gaseous AlH2(NEt2)⁻, doublet, anion of: (diethylamido)dihydridoaluminium by ωB97X-D3(BJ) (remark: the ion is at best metastable) → ZPE correction 4.094 eV
monoclinic ZrO2 (P21/c), N on O's site, charge +2, spin 1/2, on the O site with 3 Zr at a mean 2.09 Å, about C1 symmetry, nucleus: N with 1 O at 1.38 Å and 2 Zr at 2.15 to 2.26 Å, part of the defect and with the most spin by r²SCAN on HSE06 geometries (remark: in a test radical the isotropic part was over 25% off the all-electron value) → ¹⁴N isotropic hyperfine coupling constant 57.0 MHz, ¹⁴N dipolar HFCC A_dip (A∥ = A_iso + 2A_dip) 39.9 MHz
cubic Au (Fm-3m, no. 225), Te substituting for Au at an intrinsic stacking fault (ISF) on (111), bulk site taken as the zero of energy by PBEsol on rescaled r²SCAN geometries (VASP) (remark: not checked against measurements) → E_site at d = 1.2 Å from the fault center (hexagonal layer) -0.147 eV, E_seg (cubic stacking, 3.6 Å from the fault midplane) -0.072 eV
polar Pca2₁ Hf0.5Zr0.5O2 containing Y on 6.25% of cation sites together with compensating O-site vacancies on 1.56% of O sites, lattice-matched to the polar phase's (001) plane under -3% biaxial strain, own minimum-energy orientation, cation disorder from a single Hf15Zr15Y2O63 SQS by HSE06 on r²SCAN+rVV10 geometries (remark: not checked against measurements) → highest occupied electronic level measured from that of the polar Pca2_1 film, with energies lined up at the anions -0.16 eV, conduction-band-minimum shift from the polar Pca21 film's value, anion-aligned -0.09 eV
gas-phase dissociative ionization e⁻ + Zr(tBu)Cl3 → ZrCl3⁺ + tBu + 2 e⁻ by r²SCAN-D4//ωB97X-D3(BJ) (remark: not checked against measurements) → thermodynamic threshold (T = 0 K) 10.20 eV
wurtzite AlN with Lu on 33.3% of the cation sites, (0001) film at -2% biaxial strain, one quasi-random Al32Lu16N48 cell, uniform polarization reversal through the layered hexagonal structure by r2SCAN meta-GGA (remark: the same calculation in r2SCAN+rVV10 missed its lab check; real films switch at far lower fields) → forward intrinsic coercive field (maximum-slope estimate from the switching path) 37.8 MV/cm, theoretical intrinsic coercivity from the steepest slope of the polarization-reversal path, backward 38.2 MV/cm
MgAg2Zn (Fm-3m), r2SCAN structure by r²SCAN with spin–orbit coupling → G/A (ballistic) across (001) 0.846 ×10¹⁵ S/m², G/A (ballistic) across (110) 0.832 ×10¹⁵ S/m², G/A (ballistic) across (111) 0.870 ×10¹⁵ S/m²
isolated He⁰–Hg⁰ atom pair, lowest-lying state found, central collision (b = 0), energy in the centre-of-mass frame by scalar-relativistic MP2 (remark: not checked against measurements) → minimum approach distance at an energy of 1 eV 1.980 Å, minimum approach distance at an energy of 3 eV 1.617 Å, minimum approach distance at an energy of 10 eV 1.247 Å, minimum approach distance at an energy of 30 eV 0.961 Å, minimum approach distance at an energy of 100 eV 0.689 Å, minimum approach distance at an energy of 300 eV 0.486 Å
single Cu adatom on the W(110) surface whose outermost layer is one-quarter Cr by DFT (PBEsol) (remark: the same calculation in r2SCAN+rVV10 missed its lab check on metal adatoms; the added element's arrangement is assumed) → adsorption energy relative to the free atom (negative = bound) -4.007 eV
gas-phase ion-pair formation e⁻ + GaMePh → GaPh⁺ + CH3⁻ + e⁻ by r²SCAN-D4//ωB97X-D3(BJ) (remark: not checked against measurements) → thermodynamic threshold (T = 0 K) 9.03 eV
CO adsorbed on the Rh(111) surface by detailed balance with unit sticking on r²SCAN+rVV10//rev-vdW-DF2 (remark: the same calculation in rev-vdW-DF2 missed its lab check on binding energies; the slab's lower magnetic state isn't used) → log10(k_d/s⁻¹) for desorption at 200 °C -7.8, log10(k_d/s⁻¹) for desorption at 300 °C -3.7, log10(k_d/s⁻¹) for desorption at 400 °C -0.8
the gas-phase reaction [Cd(OtBu)2]2 → 2 Cd(OtBu)2 by a collision-limit estimate on PBE0-D3(BJ) (remark: not checked against measurements) → maximum possible log10 k∞ at 200 °C, k∞ in s⁻¹ 3.0, maximum possible log10 k∞ at 300 °C, k∞ in s⁻¹ 6.1, maximum possible log10 k∞ at 400 °C, k∞ in s⁻¹ 8.3
gas-phase reaction Ti(NEtMe)(OMe)3 → TiH(OMe)3 + MeN=CHMe by CCSD(T)//PBE0-D3(BJ) (remark: not checked against measurements) → enthalpy of activation at 298 K (one step) 175.0 kJ mol⁻¹
HfF4(100), reaction Hf(tfac)* + 3 F* → Hf vacancy + HfF3(tfac)(g) (tfac = trifluoroacetylacetonate) at a top Hf atom (originally bonded to 6 F), cell area 1.52 nm² by r²SCAN+rVV10 (remark: not checked against measurements) → desorption energy (E_des) of the etch product 4.47 eV
free-standing HfO2 slab (parent phase: monoclinic P21/c, orientation: (100), cation layers: 6), 27 Å² surface cell, each side modified by 1 × (−3 O, +2 N) by r²SCAN+rVV10 (remark: not checked against measurements) → mean bond length in cation plane 1 from the higher-E_vac surface 2.045 Å, mean bond length in cation plane 2 from the higher-E_vac surface 2.139 Å, mean bond length in cation plane 3 from the higher-E_vac surface 2.127 Å, mean bond length in cation plane 4 from the higher-E_vac surface 2.126 Å, mean bond length in cation plane 5 from the higher-E_vac surface 2.141 Å, mean bond length in cation plane 6 from the higher-E_vac surface 2.041 Å
first intermediate in the aqueous cleavage of the Si-O bond of Si(OH)3-OSiH3 (a cluster model of SiO2) by HF with HCl, 3 further explicit waters, etchant at 1 mol/L, its parts already together, associative path; at this point: adduct by ωB97M-V/SMD//B3LYP-D4 → bond order (Wiberg) of the Si–O linkage to the departing fragment 0.68, charge of the central Si in Knizia's intrinsic atomic orbital scheme 1.93 e, IAO charge q(O) of the leaving atom -1.02 e, Si-F Wiberg bond order (new bond) 0.48
wurtzite GaN containing 16.7 at.% boron relative to total cations, (0001) film, -1% epitaxial strain, one Ga40B8N48 SQS supercell by r²SCAN+rVV10 → mean Born effective charge of Ga, ⊥ c 2.60 e, average Born effective charge of Ga along the c axis 2.76 e, mean Born effective charge of B, ⊥ c 2.39 e, average Born effective charge of B along the c axis 2.44 e, mean Born effective charge of N, ⊥ c -2.56 e, average Born effective charge of N along the c axis -2.71 e
gas-phase dissociative ionization e⁻ + AlH2(nBu) → AlH2 + nBu⁺ (rearranged) + 2 e⁻ by ωB97M-V//ωB97X-D3(BJ) (remark: not checked against measurements) → thermodynamic threshold (T = 0 K) 10.36 eV
F adatom on a bare Pd(111) slab, areal density of adsorbates: 0.95 nm⁻² by rev-vdW-DF2 → closest bonding distance of adsorbate F to surface Pd 2.25 Å
wurtzite-type CoO(0001) surface with a bridging OH coverage of 5.7 nm⁻² (model of the native oxide of Co), reaction MoO2Cl2 → MoO2Cl* + Cl*, supercell area of 1.40 nm² by r²SCAN+rVV10 (remark: other bonds change too) → Mo–O separation at the saddle point for the bond that forms 1.77 Å, Cl–Co separation at the saddle point for the bond that forms 2.35 Å, d_TS(Mo–Cl) of the bond cleaved in the reaction 3.20 Å, TS imaginary frequency (lower bound) 89 1/cm, zero-point energy correction to the transition-state energy relative to the separated reactants 0.03 eV
amorphous InGaZnO4 with a low mass density of 4.75 g cm⁻³, In atom (bonded to 4 O; to 5 O without the defect; 2.43 Å from the defect) at an O vacancy (charge +2; the missing O was bonded to 3 In; nearest metals In at 2.4 Å, In at 2.6 Å, In at 2.9 Å, Zn at 3.1 Å and In at 4.0 Å) by r2SCAN meta-GGA (remark: such values missed their lab check, which had only other elements; a learned potential made the glass) → ¹¹⁵In NQCC (C_Q) 324 MHz, η_Q 0.61
1L-GeSe in the SnS-type phase, polar mode amplitude set to zero at the polar-phase cell parameters, biaxial strain +4% by r2SCAN meta-GGA (remark: not checked against measurements) → relative energy (polar phase set to zero) 927.83 meV per 4-atom cell
the transition state of the gas-phase abstraction InCl3 + CH3 → InCl2 + CH3Cl, doublet path by ωB97X-D3(BJ) → imaginary frequency magnitude 516 1/cm, r(In–C) for the extra bond linking the two reactants 4.60 Å, order of the additional indium-carbon bond between the two reacting species from Mayer analysis 0.14, Hirshfeld partial charge summed over the first reactant's atoms -0.10 e, integrated spin density on the atoms of reactant 1 0.49
the gas-phase dissociative electron attachment e⁻ + MoO2(OH)2 → MoO(OH)2⁻ + O by r²SCAN-D4//ωB97X-D3(BJ) (remark: not checked against measurements) → thermodynamic threshold (T = 0 K) 5.72 eV
clean Ta(110), ordered monolayer of the phosphonic acid C12H27O3P (R-PO(OH)2 → RPO3* + H2, R = dodecyl), packing density 4.35 molecules/nm², 1 per supercell by optB88-vdW on rev-vdW-DF2 geometries (remark: this kind of calculation missed its lab check; such changes were mostly too negative; noisy by about 0.05 eV) → work function shift relative to the uncoated surface -2.11 eV
amorphous In-Ga-Zn-O (In:Ga:Zn = 5:1:3), O atom (bonded to 1 In, 1 Ga and 2 Zn; 3.85 Å from the defect) at interstitial H (charge -1; as H on metal; nearest metals In at 2.0 Å, In at 2.1 Å, In at 2.3 Å, Zn at 2.8 Å and Ga at 3.4 Å) by HSE06 on r²SCAN geometries (remark: such values missed their lab check; a learned potential made the glass; usually not the lowest form at this charge) → ¹⁷O C_Q 2.08 MHz
gas-phase reaction Sn(SMe)4 → Sn(SMe)3 + SMe by ωB97M-V//PBE0-D3(BJ) (remark: not checked against measurements) → bond-breaking enthalpy at 298 K 273.7 kJ mol⁻¹, reaction Gibbs energy, Δ_rG, at T = 298 K and p = 1 bar 219 kJ mol⁻¹, reaction Gibbs energy, Δ_rG, at T = 500 K and p = 1 bar 179 kJ mol⁻¹, reaction Gibbs energy, Δ_rG, at T = 700 K and p = 1 bar 139 kJ mol⁻¹
an isolated pair of neutral Al and W atoms, lowest electronic state found, relative to the separate atoms by scalar-relativistic r²SCAN (remark: not checked against measurements) → interatomic potential energy U(r) at r = 0.6 Å 755.4 eV, interatomic potential energy U(r) at r = 0.7 Å 443.4 eV, interatomic potential energy U(r) at r = 0.8 Å 276.7 eV
gas-phase reaction Si2Cl6 + NH3 → SiCl3(NH2) + SiHCl3 by CCSD(T)//PBE0-D3(BJ) (remark: not checked against measurements; the barrier from the reactants' complex may be much higher) → apparent enthalpy barrier of the single step at 298 K, relative to infinitely separated reactants 138.3 kJ mol⁻¹
the reaction CCCCC* → CCC* + C2* on Mo(110) by harmonic transition-state theory on RPBE//rev-vdW-DF2 → log₁₀ of the forward rate constant k_f (s⁻¹) at 200 °C 7.4, log₁₀ of the forward rate constant k_f (s⁻¹) at 300 °C 8.5, log₁₀ of the forward rate constant k_f (s⁻¹) at 400 °C 9.2, log10(k_rev/s⁻¹) at 300 °C, per site at unit coverages 0.5
4H-SiC, substitutional vanadium on the C site, polytype 4H, site C(k), defect charge +3, V relaxed off-site (akin to interstitial + adjacent vacancy), scattering by free carriers excluded, direction-averaged by PBEsol (partly with r²SCAN force constants) + T-matrix and Boltzmann transport (remark: the same calculation in r2SCAN missed its lab check on dopants that give free carriers; the defect's scattering is probably a little low; rough, as it's largely extrapolated to long waves; from a small supercell, whose images affect the defect strongly) → phonon heat conductivity for 1 × 10²¹ defects per cubic centimeter at room temperature 49.9 W m⁻¹ K⁻¹
a-In-Ga-O (cation ratio In:Ga = 1:1), O atom (bonded to 3 In and 1 Ga; 3.34 Å from the defect) at interstitial H (charge +1; as a hydroxyl; nearest metals Ga at 2.5 Å, Ga at 2.6 Å, In at 2.7 Å, In at 3.0 Å and In at 3.0 Å) by LAK on r²SCAN geometries (remark: such values missed their lab check; a learned potential made the glass) → ¹⁷O C_Q 2.46 MHz